Calculated properties

compound	symmetry	system	theory	remark	result
In$_{2}$O$_{3}$(111) (bixbyite, clean surface)	-	C atom (bonded to 2 O and C, and to O of the surface) of intact adsorbed acetic acid, surface coverage 0.56 nm⁻²	PBEsol ΔSCF on r2SCAN+rVV10 geometries	at best metastable, as a reacted form is lower	E$_{B}$(C 1s) (adsorbate-free surface E$_{vac}$ = 0, calibrated to one experimental line) 293.24 eV
gas-phase ion-pair formation e⁻ + MnCp(CO)(CNMe) → MnCp(CO)⁺ + CNMe⁻ (as loosely held pieces) + e⁻	-	CNMe: methyl isocyanide	PBE0-D3(BJ)//ωB97X-D3(BJ)	not checked against measurements; a ground state's spin is unsure	thermochemical reaction threshold ΔE(0 K) 7.66 eV
amorphous indium gallium zinc oxide with an atomic ratio of In:Ga:Zn = 10:1:1	-	O atom (bonded to 3 In and 1 Zn; 3.66 Å from the defect) at an O vacancy with one H 2.5 Å away (charge -1; as H on metal; the missing O was bonded to 2 In and 1 Ga; the metals nearest to the vacant site are In at 1.4 Å, Ga at 1.6 Å, In at 2.2 Å, In at 3.2 Å and In at 3.5 Å)	LAK on r2SCAN geometries	such values missed their lab check; a learned potential made the glass; metals trap two of the electrons, and in HSE06 such forms are almost never as stable as charge +1	oxygen-17 quadrupolar coupling C_Q -4.14 MHz
bare GaN(10-10)	-	N atom (bonded to 2 C and Sn, and to Ga of the surface; one of 2 alike) of intact adsorbed Sn(NMe2)4, coverage 1.01 per nm²	PBEsol ΔSCF on r2SCAN+rVV10 geometries	its lab check passed, but had no case like this	E$_{B}$(N 1s) (adsorbate-free surface E$_{vac}$ = 0, calibrated to one experimental line) 403.70 eV; N 1s relative binding energy (substrate line set to zero) 1.62 eV
TiB2	P6/mmm	AlB2-type structure, in tension along [10-10], other stresses relaxed	r²SCAN	-	spacing of the B-B neighbours stretched most by the load at 0% strain in tension 1.746 Å; spacing of the B-B neighbours stretched most by the load at 1% strain in tension 1.762 Å; spacing of the B-B neighbours stretched most by the load at 2.5% strain in tension 1.786 Å; spacing of the B-B neighbours stretched most by the load at 5% strain in tension 1.830 Å; spacing of the B-B neighbours stretched most by the load at 7.5% strain in tension 1.890 Å; spacing of the B-B neighbours stretched most by the load at 10% strain in tension 1.955 Å
(101) surface of α-cristobalite SiO$_{2}$ with a single-silanol density of 4.9 nm⁻²	-	etch step (*O)SiF3 + H2O(g) + H2O(g) → *OH + H2O(g) + SiF3(OH)(g) (H2O breaking the last Si-O back bond, with a second H2O as the proton's relay; once the site has reacted with 2 HF), 1.63 nm² surface cell	HSE06-D3(BJ)//r2SCAN+rVV10 with a CCSD(T) cluster correction	r2SCAN+rVV10 missed its lab check on barriers; a higher saddle may lie on the way; the saddle covers only a later part of the step	activation energy E$_{a}$ with respect to the adsorbed reactant state 1.29 eV; E$_{TS}$ (relative to separated reactants) -0.02 eV; overall barrier height (greatest energy of any state above any preceding one, desorption steps included) 1.56 eV
Ru(0001), with a quarter layer of O in hcp hollows (2×2)	-	band of the torsion of CH3 bonded to C (mixed with the motion of the slab's own bonds; one mode per cell) at the reacting site after the step ZnEt2 → ZnEt* + Et*, 1.0 nm² cell	r2SCAN+rVV10	not checked against measurements; the product may have lower forms	out-of-plane IR intensity per cell 0.7 km/mol
the reaction Al(CH3CH(CH2)CH3)2(dmap)* → Al(CH3CH(CH2)CH3)(dmap)* + CH3CH(CH2)CH3* on Al/Cu-terminated θ-CuAl2(101)	-	dmap: 1-dimethylamino-2-propoxide	optB88-vdW//rev-vdW-DF2	this method puts whole depositions too far uphill	reaction energy at infinite separation of the adsorbed species -0.31 eV
short-circuited Au(001)/PbZr$_{0.5}$Ti$_{0.5}$O$_{3}$(001)/Au(001) capacitor with a tetragonal P4mm film	-	16 cation planes thick, ending in (Zr,Ti)O2 below and PbO above, ordered alloy, fcc Au strained to fit the film, abrupt single-domain model	RPBE on r2SCAN+rVV10 geometries	not checked against measurements; sensitive to the k-mesh	shift in the average of the top and bottom electron barriers on switching the polarization from down to up -0.09 eV
niobium disilicide	P6$_{2}$22	self-supporting film (orientation (10$\bar{1}$1), thickness 0.43 nm), [1$\bar{2}$10] transport at 300 K, 11-atomic-layer slab with two Si-terminated surfaces, each cleaved 0.67 Å above the underlying Si layer	r²SCAN	not checked against measurements; the relaxation wasn't fully converged; magnetic here, unlike the bulk, perhaps spuriously; functionals differ widely on its moments; very sensitive to the Fermi level	width-normalized ballistic conductance at ΔE$_{F}$ = -0.2 eV 2.45 G₀/nm; width-normalized ballistic conductance at ΔE$_{F}$ = -0.1 eV 1.77 G₀/nm; width-normalized ballistic conductance at ΔE$_{F}$ = +0.1 eV 1.99 G₀/nm; width-normalized ballistic conductance at ΔE$_{F}$ = +0.2 eV 2.13 G₀/nm
Ge(100)-(2×1):H with one H per dimer atom	-	etch step (*Ge)2(*GeH)Ge(CH3) + HCl(g) → (*Ge)2GeCl(CH3) + *GeH2 (HCl breaking the Ge-Ge dimer bond), 1.28 nm² surface cell	rev-vdW-DF2//r2SCAN+rVV10	not checked against measurements	pre-reaction adsorption energy (negative = favorable) -0.17 eV; relative energy of the product (separated reactants = 0) -0.37 eV
HfZrO4	Pc	C on O's site, on the O site with 1 Hf + 2 Zr neighbours at a mean 2.11 Å, net spin 0 μB at charge 0 and 1 μB at charge -1, in a metastable form at charge -1	HISS + one-dimensional multiphonon theory with HSE06 coupling	one charge is never the lowest (negative U); a lower electronic state was found; one vibration describes it poorly; from an extrapolated curve; other routes probably dominate; such values missed their lab check badly, and real capture can be far faster	electron-capture cross section of the 0 charge state at room temperature, direct multiphonon process 9.3e-18 cm²
a-InZnO (In:Zn = 1:2)	-	In atom (bonded to 5 O; 2.93 Å from the defect) at interstitial H (charge +1; as a hydroxyl; nearest metals Zn at 2.4 Å, Zn at 2.5 Å, Zn at 2.5 Å, In at 2.6 Å and Zn at 2.6 Å)	LAK on r2SCAN geometries	such values missed their lab check, which had only other elements; a learned potential made the glass	¹¹⁵In nuclear quadrupole coupling constant (C_Q) 241 MHz
gas-phase reaction ZrCl3(OPh) → ZrCl3 + OPh	-	-	a collision-limit estimate on ωB97M(2)//PBE0-D3(BJ)	not checked against measurements	upper-bound log10 k(p→∞) at 200 °C, with k in s⁻¹ -27.0; upper-bound log10 k(p→∞) at 300 °C, with k in s⁻¹ -19.0; upper-bound log10 k(p→∞) at 400 °C, with k in s⁻¹ -13.3
4H-silicon carbide	P6$_{3}$mc	boron atom occupying a carbon lattice site next to a germanium atom occupying a silicon lattice site, ground-state configuration in each charge state	r²SCAN	the spin is unsure; not checked against measurements	V$_{rel}$ (q = +1, E$_{F}$ = VBM) 7.4 Å^3; relaxation volume (charge state +1, electron reservoir at the CBM) 7.8 Å^3; strain derivative of the defect formation energy, dE_f/dε, for biaxial tension in the (001) plane, q = +1, E$_{F}$ at the VBM -150 meV/%; strain derivative of the defect formation energy for uniaxial stress along [100] (tensile strain positive), charge state +1, E$_{F}$ at the VBM, minimum over defect orientations -67 meV/%; upper limit over orientations of the formation energy vs. tensile strain slope, uniaxial stress along [100], charge +1, Fermi energy at the valence band edge -56 meV/%
elementary step Zr(CH$_{3}$)Cl$_{3}$(ads) + H(ads) → ZrCl$_{3}$(ads) + CH$_{4}$(ads) on D023-ZrAl$_{3}$(110) (Al termination)	-	-	rev-vdW-DF2	this method missed its lab check	activation energy E$_{a}$ (reference: reactants adsorbed separately) 0.96 eV
a-Ga$_{2}$O$_{3}$	-	O atom (bonded to 3 Ga; 2.93 Å from the defect) at an O vacancy holding one H (charge +1; as H on metal; the missing O was bonded to 3 Ga; nearest metals Ga at 1.9 Å, Ga at 1.9 Å, Ga at 2.2 Å, Ga at 3.2 Å and Ga at 3.4 Å)	LAK on r2SCAN geometries	such values missed their lab check; a learned potential made the glass	oxygen-17 quadrupolar coupling C_Q 6.30 MHz
corundum (alumina)	-	chromium atom occupying an aluminum lattice site, charge +1, spin 1, about C1 symmetry, nucleus: Cr with 6 O at 1.84 to 1.96 Å, part of the defect and with the most spin	r2SCAN on HSE06 geometries	transition-metal guests' couplings missed their lab check; the orbital term is left out, and may be large; in a test radical the isotropic part was over 25% off the all-electron value	b(⁵³Cr) (hyperfine convention A∥ = a$_{iso}$ + 2b) 9.07 MHz
Cl_O in amorphous Ga-Zn oxide (Ga:Zn = 1:2)	-	E$_{F}$ at the CBM, chemical potentials referenced to ½Cl$_{2}$ and ½O$_{2}$	r²SCAN	a learned potential made the glass; not checked against measurements; some of its traps are shallow in r2SCAN, and may ionise in a larger cell	std. dev. of formation energy over sites, q = -1 0.59 eV
vapor-phase protolysis WOF₄ + (CH₃)₂NNH₂ -> WO(CH₃N(CH₃)NH)F₃ + HF	-	-	PW6B95-D3(BJ)//ωB97X-D3(BJ)	the same calculation in ωB97M-V missed its lab check on transition metals' reaction enthalpies	ΔH$_{r}$(T = 298 K) -7.3 kJ/mol
clean wurtzite ZnO(10$\bar{1}$0)	-	Cl atom (in Cl3Si; bonded to Si, and to Zn of the surface; Cl-Si 2.17 Å, Cl-surface Zn 2.42 Å) of the adsorbed product of the step Si2Cl6 → SiCl3* + SiCl3* (SiCl3 = trichlorosilyl), surface coverage 0.75 nm⁻²	r2SCAN ΔSCF on r2SCAN+rVV10 geometries	not checked against measurements; the product may have lower forms	ΔBE(Cl 2p3/2) vs. Cl bonded to Si in Si$_{2}$Cl$_{6}$(g) -1.59 eV; initial-state contribution to the Cl 2p3/2 core-level shift relative to Cl bonded to Si in gas-phase Si$_{2}$Cl$_{6}$ -0.12 eV; final-state relaxation contribution to the Cl 2p3/2 chemical shift from chlorine bonded to silicon in the free Si$_{2}$Cl$_{6}$ molecule -1.47 eV
amorphous indium gallium zinc oxide with an atomic ratio of In:Ga:Zn = 1:4:1	-	H atom (neighbours Ga at 1.82 Å (which has 4 O), Ga at 1.85 Å (5 O); nearest O at 2.64 and 2.69 Å) at an O vacancy holding one H (charge 0; as H on metal; the missing O was bonded to 2 Ga; nearest metals Ga at 1.7 Å, Ga at 2.1 Å, Ga at 2.7 Å, Zn at 2.8 Å and Zn at 3.1 Å)	r²SCAN	not checked against measurements; a learned potential made the glass; it may ionize in a larger cell; this form is never the stable one in HSE06	Fermi contact term of the ¹H hyperfine interaction 138 MHz; smallest-magnitude principal value of the ¹H hyperfine tensor 131 MHz; middle eigenvalue of the ¹H hyperfine matrix (ordered by magnitude) 132 MHz; principal ¹H hyperfine coupling constant of greatest magnitude 151 MHz
zinc blende gallium arsenide	-	tungsten atom occupying a gallium lattice site, neutral charge state, 1 unpaired electron, defect concentration 1 × 10²⁰ cm⁻³, T = 300 K, RTA	r2SCAN + T-matrix and Boltzmann transport	this method missed its lab check; leaves out scattering by the defect's spin or reorientation; rough, as the forces aren't linear in the displacement; the force constants are rough; sensitive to a small gap between the defect's levels	50% accumulation frequency of the lattice thermal conductivity 1.5 THz; phonon mean free path at 50% cumulative thermal conductivity 140 nm
Ru_Al at the Al-terminated θ-CuAl$_{2}$(001)/O-terminated α-quartz SiO$_{2}$(0001) coincidence interface	-	substitutional solute on the Al sublattice at 2.2 Å from the interfacial plane, 1.08 nm² per solute, 3:5 supercell matching, rotation 15°, in-plane strain in SiO$_{2}$ of 3.5% and -0.4%	r²SCAN	not checked against measurements; an idealized interface, with no sites tried inside the SiO2; the partner has distorted; may depend strongly on the coverage; an atom of the other material was displaced; the solute relaxes over 1 Å off that site	segregation energy E$_{seg}$ (zero: solute substituting in bulk CuAl$_{2}$, negative: bound) -1.12 eV